Simulation summary

ωB97M-V/SMD//B3LYP-D4 predicts that NH3-assisted hydrolysis of the Si–N bond in the silicon nitride cluster model Si(NHSiH3)(OH)2-NHSiH3 in aqueous solution (associative attack at 1 molar etchant, with 3 more water molecules included explicitly) (remark: this method missed its lab check; ωB97M-V's Si-N barriers are far below those from measured etch rates) has a contribution of the gas-phase electronic energy to Δ‡G at T = 25 °C of -14.5 kJ mol⁻¹, a continuum solvation contribution to the Gibbs energy of activation at 25 °C of 1.5 kJ mol⁻¹, a zero-point correction to the Gibbs free energy barrier at 25 °C of 15.0 kJ mol⁻¹, a thermal enthalpy term in the activation free energy at 25 °C of -8.8 kJ mol⁻¹ and a -TΔS term in the Gibbs free energy barrier at 25 °C of 75.3 kJ mol⁻¹.
r2SCAN on r2SCAN+rVV10 geometries gives a C atom (bonded to H, N and C; one of 2 alike) of intact adsorbed pyridine on pristine β-Ga2O3(010) (surface coverage 0.73 nm⁻²) (remark: the surface is metastable, as it has a lower form) a Bader charge on C in the ground state of 0.28 e, a net Bader charge of the core-ionized carbon atom, core-hole charge included of -0.78 e, an adsorbate Bader electron gain in the core-hole state (overstates charge transfer) of 0.20 and a peak-to-peak variation of the initial-state carbon 1s shift among like atoms of 0.18 eV.
HISS gives Ti-site Pd in rutile TiO2 (P4_2/mnm) (N↑ − N↓ equivalent to 1 μB at q = +1 and 0 μB at q = 0) (remark: the same atoms are lower as another defect; depends on the cell's size; such values missed their lab check) an effective phonon energy at charge +1, +1/0 configuration coordinate of 34 meV, a Franck–Condon shift dFC in charge state 0, from the geometry of charge state +1 of 1.17 eV, a Huang–Rhys factor in charge state 0, starting from the geometry of charge state +1 of 30, an effective phonon energy at charge 0, +1/0 configuration coordinate of 34 meV and a PL FWHM (0 K, electron capture, initial charge +1) of 0.52 eV.
HSE06 predicts that Si-site Mo in 3C-SiC (3C polytype, charge +1, spin 1/2, about D2d symmetry, nucleus: Si with 4 C at 1.88 to 1.89 Å, 5.34 Å from the atom with the most spin, mean of 8 alike) (remark: the isotropic part lacks core polarization) has a weakest principal silicon-29 hyperfine coupling of -1.18 MHz, a ²⁹Si principal hyperfine coupling constant (intermediate in magnitude) of -1.24 MHz and a silicon-29 hyperfine interaction along the principal axis of strongest coupling of -1.53 MHz.
HSE06 predicts that Zr-site Al paired with Hf-site W in ZrHfO4 (Pc) (polar orthorhombic phase, Hf and Zr in alternate (001) planes, charge -3, spin 1, about C1 symmetry, nucleus: W with 6 O at 2.09 to 2.26 Å and 1 Zr at 2.77 Å, part of the defect and with the most spin) (remark: transition-metal guests' couplings missed their lab check; much of the isotropic part may be the PAW potential's error; the PAW potential made test molecules' isotropic parts too large; the orbital term is left out, and may be large; the isotropic part lacks core polarization; in a test radical the isotropic part was over 25% off the all-electron value) has an A_iso(¹⁸³W) of -174 MHz.
HSE06 ΔSCF on r2SCAN geometries gives N-site S paired with Al-site Zn in AlN (charge 0, atom: Zn with 3 N at 1.97 to 1.98 Å and 1 S at 2.25 Å, part of the defect) (remark: such values missed their lab check, which had only other elements) a Zn 2p core-level shift with respect to Zn_Al in the -1 charge state of 0.87 eV.
harmonic transition-state theory on optB88-vdW//rev-vdW-DF2 gives the reaction TiCpCl* → Ti(Cp)* + Cl* on Si/Ti-terminated Ti5Si3(0001) (remark: the same calculation in rev-vdW-DF2 missed its lab check on barriers; the program warned about an electronic state) a log10 of the forward rate coefficient in s⁻¹ at 200 °C of 8.0, a log10 of the forward rate coefficient in s⁻¹ at 300 °C of 8.9, a log10 of the forward rate coefficient in s⁻¹ at 400 °C of 9.6 and a log10 of the reverse rate coefficient in s⁻¹ per surface site at 300 °C, for unit coverages of the reacting species of 3.1.
r2SCAN+rVV10//rev-vdW-DF2 gives the surface step SiH3CH3* → CH3* + SiH3* on Si-terminated tetragonal WSi2(112) with a preadsorbed O coverage of 12.9 nm⁻² (1.24 nm² surface supercell) (remark: not checked against measurements; the surface itself rearranges; may include a further rebuilding of the surface) a surface reaction energy ΔE, each adsorbate in its own cell of 0.12 eV.
r2SCAN gives AlN in the NaCl (B1) structure containing 8.33% beryllium and 8.33% hafnium on the metal sites (0 GPa, Al40Be4Hf4N48 quasirandom supercell, single configuration) (remark: the same calculation in r2SCAN+rVV10 missed its lab check) a ΔE vs. wurtzite (B4) of 303.7 meV per formula unit.
ωB97M-V//r2SCAN+rVV10 predicts that a neutral As atom on N's site in clean AlN(10-10) (1.23 nm² cell) (remark: r2SCAN+rVV10 missed its lab check) has an E_seg(6→surface), negative = favourable of -4.00 eV, an E(layer 2) − E(layer 6) of -1.32 eV and an energy of the atom in the fourth layer relative to the sixth layer of -0.09 eV.
r2SCAN on HSE06 geometries gives a vacancy of O next to a vacancy of O in InGaZnO4 (P2/m) (Ga and Zn ordered in rows, charge +1, spin 1/2, on the O site with 3 In and 1 Zn at a mean 2.12 Å and the O site with 3 In and 1 Zn at a mean 2.12 Å, about C2h symmetry, nucleus: In with 5 O at 2.12 to 2.20 Å, with the most spin, mean of 2 alike) (remark: this charge is never the stable one) a quadrupolar coupling constant CQ of ¹¹⁵In of 146 MHz and a net spin within the atom's Voronoi cell of 0.131 electrons.
HSE06 on r2SCAN geometries gives an O atom (bonded to 1 In and 3 Zn; 2.41 Å from the defect) at interstitial H (charge -1; as H on metal; nearest metals Zn at 1.6 Å, Zn at 1.6 Å, Zn at 2.6 Å, Zn at 2.7 Å and Zn at 2.9 Å) in amorphous indium-zinc oxide (1:5 In:Zn) (remark: such values missed their lab check; a learned potential made the glass; the structure isn't a minimum in HSE06; usually not the lowest form at this charge; includes a lasting rearrangement of the glass) a ¹⁷O quadrupole coupling C_Q (eQV_zz/h) of 5.77 MHz.
DD-PBE0 on HSE06 geometries predicts that N on O's site next to N on O's site in alpha-quartz GeO2 (P3121) (charge +1, spin 1/2, about C1 symmetry, nucleus: O with 2 Ge at 1.72 to 1.75 Å, 3.66 Å from the atom with the most spin) has an isotropic part of the ¹⁷O hyperfine tensor of -4.02 MHz, an axial component of the ¹⁷O hyperfine tensor, (A∥ − A_iso)/2 of -1.54 MHz, a ¹⁷O quadrupole coupling constant of -7.82 MHz and a net spin within the atom's Voronoi cell of 0.008 electrons.
RPBE on rescaled r2SCAN geometries predicts that an isolated 1.11 nm thick (001) slab of NiSi (Pnma) (16-atomic-layer slab, both surfaces Si-terminated, unrelaxed spacing of 0.59 Å to the subsurface Ni layer, ordered F adlayer (5.9 atoms/nm²) on the top surface, T = 300 K, transport along [010]) (remark: not checked against measurements) has a ballistic-limit G/W (chemical potential shift Δμ = -0.2 eV) of 7.74 G₀/nm, a ballistic-limit G/W (chemical potential shift Δμ = -0.1 eV) of 8.16 G₀/nm, a ballistic-limit G/W (chemical potential shift Δμ = +0.1 eV) of 7.84 G₀/nm and a ballistic-limit G/W (chemical potential shift Δμ = +0.2 eV) of 7.53 G₀/nm.
HSE06 ΔSCF on r2SCAN+rVV10 geometries predicts that a Si atom (in F2Si; bonded to 2 F, and to Cl and Si of the surface) of reacted SiF2 (turned into ClF2Si (with Cl from the slab, on Si)) on Si(100)-(2×1), with one Cl on each dimer atom (coverage 0.85 per nm²) (remark: not checked against measurements; other products may be lower) has a silicon 2p3/2 core-electron binding energy shift (ΔCEBE) from Si bonded to 2 F in gaseous SiF2 of -2.16 eV.
LDA on r2SCAN+rVV10 geometries gives a ferroelectric Pca2_1 ZrO2(001) film sandwiched between Ti-terminated TiN(111) electrodes under short-circuit conditions (8 cation planes thick, rock-salt TiN strained to fit the film, abrupt single-domain model, polarization counted from cubic fluorite, with 1/2 H added for each outermost cation at its top interface, polarized away from the top interface) (remark: not checked against measurements; includes any change in the interface's reconstruction) an uncorrected ΔEH vs. stoichiometric interface and H2 (0 K) of -0.96 eV per H added.
r2SCAN+rVV10 with HSE06 band edges predicts that K on Al's site in Al4Sb3As (P-43m) (an ordered alloy) (remark: not converged with the cell's size; spin-orbit coupling matters here, and is left out) has an E(+/0) - E_VBM of 0.26 eV and an E_CBM - E(+/0) of 1.16 eV.
HSE06 (partly with r2SCAN force constants) + T-matrix and Boltzmann transport gives Hf-site Cr in monoclinic HfO2 (P2_1/c) (defect charge -1, spin moment 3 μB, concentration 1·10²⁰ cm⁻³, neglecting scattering by free electrons and holes) (remark: the same calculation in r2SCAN missed its lab check on dopants that give free carriers; leaves out scattering by the defect's spin or reorientation; the host's anharmonic force constants fit less well than usual) a mode-averaged phonon scattering rate at 1.5 THz due solely to defect-induced mass disorder of 0.52 ns⁻¹, a mode-averaged phonon scattering rate at 2 THz due solely to defect-induced mass disorder of 1.6 ns⁻¹, a mode-averaged phonon scattering rate at 3 THz due solely to defect-induced mass disorder of 10 ns⁻¹, a mode-averaged phonon scattering rate at 4 THz due solely to defect-induced mass disorder of 34 ns⁻¹, a mode-averaged phonon scattering rate at 6 THz due solely to defect-induced mass disorder of 48 ns⁻¹ and a mode-averaged phonon scattering rate at 8 THz due solely to defect-induced mass disorder of 29 ns⁻¹.
HISS gives O vacancy with added N near the amorphous HfO2/amorphous InGa3Zn2O8 interface (depth in a-InGa3Zn2O8 = 0.7 Å, relative to interface 1) (remark: one site in one model; a metastable level in HSE06; the glass itself may hold the carrier; includes a wider rearrangement of the stack; an unsure charge correction; the same calculation in HSE06 missed its lab check) a (+5/+4) charge transition level above the VBM of amorphous InGa3Zn2O8 of 3.14 eV.
PBEsol on HSE06 geometries gives Al-site Ir in α-Al2O3 (R-3c) (charge -1, spin 1/2, about C1 symmetry, nucleus: O with 4 Al at 1.85 to 2.01 Å, 4.75 Å from the atom with the most spin) an isotropic part of the ¹⁷O hyperfine tensor of -8.24 MHz, an axial component of the ¹⁷O hyperfine tensor, (A∥ − A_iso)/2 of -1.27 MHz, a ¹⁷O quadrupole coupling constant of 3.08 MHz and a net spin within the atom's Voronoi cell of 0.009 electrons.
r2SCAN+rVV10 predicts that the etch step *PdF + *F → PdF2(g) (the Pd is an adatom, and takes F from the terrace) on Pd(111) at a terrace loading of 3.8 F/nm² (surface unit cell of 1.05 nm²) (remark: r2SCAN+rVV10's magnetism here may be an artefact; the saddle may be that of another motion) has a Bader charge of the reacting F atom at the transition state of -0.65 e.
LAK on r2SCAN+rVV10 geometries predicts that F-doped 2H-MoTe2 (P63/mmc) with 2.08% of Te sites substituted (5.4×10²⁰ cm⁻³) (bulk layered material, dopants in the neutral charge state, periodically repeated, pristine-host r2SCAN+rVV10 cell, Cs (m) point symmetry at the dopant site, without SOC) (remark: not checked against measurements; another form is close in energy, and other methods may prefer it; other states lie between the host-like edges) has a theoretical dopant-induced band-gap change ΔEg between host-derived band edges of 0.013 eV.
r2SCAN+rVV10//rev-vdW-DF2 predicts that Si3H8* → SiH3SiH2SiH2* + H* on Co/Si-terminated CoSi(100) with 3.2 Me-amd per nm² (1.56 nm² cell, Me-amd: N,N'-dimethylacetamidinate) (remark: not checked against measurements; it may split as it lands; the layer rearranges into a lower form than its reference; the layer has a lower arrangement that the search missed; the slab's lower magnetic state isn't used) has a surface reaction energy ΔE, each adsorbate in its own cell of -0.40 eV.
r2SCAN+rVV10 predicts that a Ta atom (bonded to 5 Cl, and to O of the surface) of intact adsorbed TaCl5 on Si3N4(0001) (β phase, OH: 6.0 nm⁻², NH: 6.0 nm⁻²) (surface coverage 0.67 nm⁻²) (remark: the surface is metastable, as it has a lower form; a bond of the surface opens) has a smallest bond length d(Ta–Cl) of 2.30 Å, a longest Ta–Cl bond of 2.50 Å, a Ta–O(surf) bond length of 2.00 Å and a perpendicular height above the outermost heavy atom of the adsorbate-free substrate of 2.0 Å.